Simulation summary

| Crystal | Case | Functional | Result |
|---|---|---|---|
| pre-reaction complex of the gas-phase ligand exchange WH2(O)Cl2 + AlH3 → WH3(O)Cl + AlH2Cl | multiplicity: singlet | ωB97X-D3(BJ) | length of the W–Cl bond that is cleaved in the reaction 2.28 angstrom; W-Cl MBO (bond broken on reaction) 1.15; length of the Al–H bond that is cleaved in the reaction 1.79 angstrom; Al-H MBO (bond broken on reaction) 0.35; separation of the tungsten and hydrogen atoms between which the reaction forms a bond 1.82 angstrom; W-H Mayer bond order (bond formed by the reaction) 0.56 |
| gas-phase reaction WO(NH2)3Cl + NH3 → WO(NH2)4 + HCl | - | ωB97X-D3(BJ) | length of the reacting W–Cl bond in the first reactant 2.47 angstrom; Mayer bond order (MBO) of the reactive W–Cl bond in the first reactant 0.73; Hirshfeld atomic charge on tungsten in reactant 1 0.76 e; length of the reacting H–N bond in the second reactant 1.01 angstrom; H-N Mayer BO (reacting bond, reactant 2) 1.00 |